Calculated properties

According to r²SCAN, an O atom (bonded to 2 In and 1 Ga at 1.92 to 2.14 Å) in low-density amorphous structure of InGaZnO4 at 5.53 grams per cubic centimetre (defect-free, quenched sample 4) (remark: such values missed their lab check; a learned potential made the glass) has an oxygen-17 quadrupolar coupling C_Q of 4.77 MHz and an asymmetry parameter of the nuclear quadrupole interaction of 0.46.